First-principles data

Crystal  Space group  System  Method  Mean atomic volume [Å^3/atom]
ordered Mg<sub>0.75</sub>Zn<sub>0.25</sub>O  C2/m  pressurized to 3 GPa  rigid-ion Morse (force field)  9.3